Computed values

Formula, Symmetry, Functional, Theoretical Eg [eV]
CsYbBr₃, "Pnma, No. 62", r²SCAN+rVV10, 0.95